First-principles data

DD-RSH-CAM predicts that Pd on Ge's site in zinc-blende GeSi in F-43m has a zero-phonon energy for hole capture at a centre of charge -1 of 0.65 eV.
PBE0-D3(BJ)/SMD//B3LYP-D4 predicts that the aqueous cleavage of the Si-N bond of Si(NH2)2(OH)-NHSiH3 (a cluster model of silicon nitride) by HF with H3PO4 (3 further explicit waters, etchant at 1 mol/L, its parts already together, associative path) (remark: this method missed its lab check; the vibrations don't confirm a saddle) has a Gibbs free energy of the first transition state (Si-F bond formation) relative to the separated reactants at 25 °C of 8.4 kJ/mol.
transition-state theory with Eckart tunneling on PBE0-D3(BJ)//ωB97X-D3(BJ) gives the reaction Ga(CH3)3(g) + SiHCl3(g) → Ga(SiCl3)(CH3)2(g) + CH4(g) (remark: not checked against measurements) a log10 k_HPL at 100 °C (k in cm³/molecule/s) of -29.2, a log10 k_HPL at 200 °C (k in cm³/molecule/s) of -26.2, a log10 k_HPL at 300 °C (k in cm³/molecule/s) of -24.1 and a log10 k_HPL at 400 °C (k in cm³/molecule/s) of -22.7.
r2SCAN ΔSCF predicts that an O atom (bonded to 4 Hf at 2.12 to 2.40 Å; 2.2 Å from the defect's centre; 4.0 Å into the monoclinic HfO2(010) from the electrode's outer plane) at an O vacancy (1.9 Å into the monoclinic HfO2(010) from the electrode's outer plane) in a stack of Mo(110)/m-HfO2(010)/Mo(110) MIM structure with 5.6 added oxygen atoms per nm² (remark: atoms' shifts narrowly missed their lab check; one small model of the interface) has an O 1s binding energy shift with respect to the same atom without the defect of 0.15 eV.
rev-vdW-DF2 gives PCl3 adsorbed on the clean Ir(111) surface (molecular adsorption, coverage 0.98 nm⁻²) (remark: the same calculation in r2SCAN+rVV10 missed its lab check; at best metastable, as a reacted form is lower in r2SCAN+rVV10) an adsorption energy (negative if bound) of -1.88 eV.
PBEsol predicts that Ca-doped BaTiO3 perovskite (5 Ca replacing Ba per 8 f.u.) (one SQS supercell at zero stress, Pmm2 symmetry, apc ≤ bpc ≤ cpc) (remark: not checked against measurements) has a cell length a of 3.846 Å, a cell parameter along the b axis of 3.853 Å, a unit-cell edge length c of 4.002 Å and a cell volume divided by the number of formula units of 59.32 Å3.
HSE06 (partly with r2SCAN force constants) + T-matrix and Boltzmann transport predicts that an As substitutional on Ga (As(Ga)) in indium gallium zinc oxide in R3m, no. 160 (orientationally averaged, ordered configuration, 1×10²⁰ cm⁻³ defects in the +2 charge state, without scattering by free carriers) (remark: the same calculation in r2SCAN missed its lab check on dopants that give free carriers; the defect's scattering is probably a little low; the real, disordered material conducts heat much less well) has a phonon thermal conductivity at 300 K with defect-induced force-constant changes but no mass difference of 22.7 W/(m·K).
r2SCAN predicts that an O atom (neighbours Zn at 1.92 Å (which has 4 O), Ga at 2.02 Å (5 O), In at 2.26 Å (5 O), In at 2.37 Å (5 O); 2.54 Å from the defect) at an O vacancy (charge +1; the missing O was bonded to 2 In and 2 Zn; nearest metals In at 1.8 Å, Zn at 1.8 Å, Zn at 2.4 Å, In at 2.4 Å and Zn at 3.7 Å) in amorphous In-Ga-Zn oxide (In:Ga:Zn = 2:1:3) (remark: a learned potential made the glass; it may ionize in a larger cell; this form is never the stable one in HSE06) has a s-like net spin within the atom's PAW radius of 0.005 electrons and a l = 1 projected spin population in the atom's PAW augmentation sphere of 0.061 electrons.
r2SCAN predicts that an O atom (bonded to 4 In; 3.68 Å from the defect) at interstitial H (charge -1; as a hydroxyl; nearest metals Zn at 2.3 Å, Zn at 2.4 Å, Zn at 2.5 Å, In at 2.8 Å and Zn at 3.0 Å) in a-InZnO (In:Zn = 1:2) (remark: such values missed their lab check; a learned potential made the glass; metals trap two of the electrons, and in HSE06 such forms are almost never as stable as charge +1) has a ¹⁷O quadrupole coupling C_Q (eQV_zz/h) of 4.59 MHz and an electric field gradient asymmetry parameter of 0.30.
scalar-relativistic LDA gives the Ne + Ga system (two neutral atoms in free space) (lowest electronic state found, relative to the separated-atom limit) (remark: not checked against measurements) a pair interaction energy at an interatomic distance of 1.6 Å of 2.942 eV, a pair interaction energy at an interatomic distance of 1.8 Å of 1.280 eV, a pair interaction energy at an interatomic distance of 2 Å of 0.533 eV, a pair interaction energy at an interatomic distance of 2.2 Å of 0.188 eV, a pair interaction energy at an interatomic distance of 2.4 Å of 0.033 eV and a pair interaction energy at an interatomic distance of 2.6 Å of -0.029 eV.
PW6B95-D3(BJ)//ωB97X-D3(BJ) gives the vapor-phase ligand metathesis of MoCl5 with Al(CH3)3 giving Mo(CH3)Cl4 and Al(CH3)2Cl (remark: not checked against measurements) a reaction enthalpy ΔHr (298 K) of -89.8 kJ/mol.
HSE06 + Boltzmann transport with a constant mean free path gives zirconium tin carbide MAX phase (r2SCAN-optimized geometry) (remark: not checked against measurements) a transverse ordinary magnetoresistance Δρ/ρ0 (three-axis mean, B × mean free path = 100 T·nm) of 0.72 %, a transverse ordinary magnetoresistance Δρ/ρ0 (three-axis mean, B × mean free path = 1000 T·nm) of 25 %, an orbital Δρ∥/ρ0 averaged over three axes at Bℓ = 100 T·nm of 0.31 % and an orbital Δρ∥/ρ0 averaged over three axes at Bℓ = 1000 T·nm of 7.3 %.
rev-vdW-DF2 predicts that the adsorbate reaction SiCl* + H* ⟶ HCl* + Si* on the (321) surface of molybdenum (remark: not checked against measurements) has a reaction energy with each species adsorbed separately of 1.38 eV.
r2SCAN gives S on the Ru site at the coincidence interface between RuAl(110) and Ta-terminated TaN(0001) in the WC structure (optimal segregation site, A = 1.51 nm² per solute, coincidence lattice of 6:10 surface meshes, azimuthal rotation 24.7°, TaN strained by 1.6% and -0.5%) (remark: an idealized interface, with no sites tried inside the TaN) a nearest Ru neighbor distance of the S solute of 2.30 Å, a nearest Al neighbor distance of the S solute of 2.31 Å, a nearest Ta neighbor distance of the S solute of 2.34 Å, a nearest N neighbor distance of the S solute of 3.16 Å, a Q_Bader(S solute) of -1.44 e and an atomic volume of the S solute (Voronoi) of 14.8 Å3.
transition-state theory on optB88-vdW//r2SCAN+rVV10 (no better than guessing on published processes) predicts that the initial uptake of AsH3 with no inhibitor on bare Si(100)-p(2x2) slab with buckled dimers compared with an amorphous SiO2 slab terminated by 4.1 OH per nm² (gas-phase precursor at a pressure of 10 Pa) (remark: r2SCAN+rVV10 missed its lab check on sticking probabilities; first steps on ideal surfaces, not a film's selectivity; one patch of a glass that a learned potential made; the limits are for a further step that takes 1 s or no time; the slab has a lower form; this approach missed its lab check on selectivity) has a lower limit of log₁₀[r_uptake(bare Si)/r_uptake(SiO2)] at 400 °C of 15.3, a lower limit of log₁₀[r_uptake(bare Si)/r_uptake(SiO2)] at 500 °C of 11.6, a lower limit of log₁₀[r_uptake(bare Si)/r_uptake(SiO2)] at 600 °C of 8.8, a log10 uptake rate ratio (bare Si/SiO2, 400 °C, upper bound) of 17.2, a log10 uptake rate ratio (bare Si/SiO2, 500 °C, upper bound) of 16.0 and a log10 uptake rate ratio (bare Si/SiO2, 600 °C, upper bound) of 14.3.
transition-state theory on rev-vdW-DF2//r2SCAN+rVV10 gives the reaction O-H* + Hf(OtBu)4 → O-Hf(OtBu)3* + tBuOH (Hf(OtBu)4 = tetrakis(tert-butoxo)hafnium) at a full inhibitor layer of butylphosphonic acid (bound by BuPO3H2 + OH* → PC4H10O3* + H2O; 3.3 per nm²), less one molecule per cell, on amorphous HfO2 with 6.7 OH per nm² (1.19 nm² cell, gas at 10 Pa) (remark: not checked against measurements; a surface atom is drawn up, over an unknown barrier; one patch of a glass that a learned potential made; the separated products may be too high; with estimated vibrations) an Ea for desorption of the gaseous product (Arrhenius, 250 °C) of 0.89 eV and a log10[k_des(product) (s⁻¹)] at 250 °C of 10.5.
r2SCAN+rVV10 gives antipolar orthorhombic (Pbca) HfO2 doped with 18.8 cat.% Al, charge-compensated by oxygen vacancies on 4.69% of the O sites (zero stress, one Hf26Al6O61 special quasirandom structure (SQS)) a volume per cation of 32.12 Å3.
r2SCAN+rVV10 predicts that an F atom (bonded to Hf; F-Hf 1.88 Å; one of 3 alike) of intact adsorbed HfF4 on Si(100)-(2×1), with one Cl on each dimer atom (coverage 0.85 per nm²) (remark: at best metastable, as a reacted form is lower) has a vertical position with respect to the top non-H surface atom prior to adsorption of 2.5 Å.
r2SCAN predicts that a Σ33 symmetric tilt boundary with boundary plane (225) and tilt axis [1-10] in CsCl-structured NiAl (remark: a lower structure may exist; may depend on the cell's size) has a maximum interstitial hole radius (hole center to nearest nucleus) of 2.04 Å.
transition-state theory with Eckart tunneling on ωB97M-V//ωB97X-D3(BJ) gives the gas-phase protolysis CoCp(CO)2 + HI → CoI(CO)2 + CpH (remark: this method missed its lab check on rates; needs a change of spin, so may be far slower) a log10(k∞/cm³ molecule⁻¹ s⁻¹) at 100 °C on the triplet surface of -20.6, a log10(k∞/cm³ molecule⁻¹ s⁻¹) at 200 °C on the triplet surface of -18.9, a log10(k∞/cm³ molecule⁻¹ s⁻¹) at 300 °C on the triplet surface of -17.7 and a log10(k∞/cm³ molecule⁻¹ s⁻¹) at 400 °C on the triplet surface of -16.8.
ωB97X-D3(BJ) gives the pre-reactive complex for the silylation reaction MoCl4 + Si2H6 → Mo(SiH3)Cl3 + SiH3Cl in the gas phase (triplet state) a distance between the Si and Cl atoms that become bonded in the reaction of 3.44 Å and a Mayer bond index of the Si-Cl bond that the reaction creates of 0.02.
RPBE//rev-vdW-DF2 gives the reaction Al(hfac)(CH3)* → Al(hfac)* + CH3* on Cu(111) (hfac: hexafluoroacetylacetonate) (remark: this method puts whole depositions too far uphill) a reaction energy with each species adsorbed separately of 0.43 eV.
HSE06 on r2SCAN+rVV10 geometries gives antipolar orthorhombic Pbca ZrO2 with a titanium cation fraction of 6.25% (Zr30Ti2O64 SQS supercell, one configuration, matched to the polar phase's (111) plane at +3% biaxial strain, own lowest-energy orientation) (remark: not checked against measurements; the polar phase is strongly distorted) a total energy difference with respect to the Pca2_1 ferroelectric film of 46.9 meV per formula unit.
rev-vdW-DF2 predicts that a 3-atom Mo cluster on bare GaN(10-10) (lowest form found, unreacted with the surface) (remark: the same calculation in r2SCAN+rVV10 missed its lab check; rests on an intact structure that is metastable against reacting with the surface) has a binding energy per atom relative to isolated adatoms (positive = bound) of 1.13 eV, a binding energy of one atom to the rest of the adsorbed cluster, relative to an isolated adatom (positive if bound) of 1.14 eV, a formation energy per metal atom (reference: bulk metal) of 2.30 eV and a binding energy per atom relative to free atoms (positive = bound) of 4.46 eV.